First-principles data

formula  symmetry  functional  me* [m₀]
Na4Pm3TbS8  No. 166  DFT (r2SCAN)  0.63
Rb2Li4Gd4S9  No. 12  DFT (r2SCAN)  0.95
NaLaCdCl6  No. 163  r²SCAN+rVV10  7.10
Rb3Ce3NpS8  No. 166  r²SCAN+rVV10  7.90
Mg14NiAlO16  No. 47  r²SCAN+U  0.39
NbO2F  No. 46  DFT (r2SCAN)  0.79
Rb2NpO3  Cmc21  DFT (r2SCAN)  7.70
NaLa2InSe4  No. 10  r²SCAN+rVV10  0.78
Ca4Hf4O11  No. 6  DFT (r2SCAN)  0.85
RbSrPO4  No. 62  DFT (r2SCAN)  0.46
K2MgZnP2  No. 72  DFT (r2SCAN)  0.37
SrCd(OH)2Cl2  P3m1  r²SCAN+rVV10  0.47
NaLiPo  No. 62  r²SCAN+rVV10  0.15
CsCr(SeO4)2  No. 147  DFT (r2SCAN)  7.30
KTlGeSeS2  No. 2  r²SCAN+rVV10  1.10
NaLi2Sc3S6  No. 12  DFT (r2SCAN)  0.67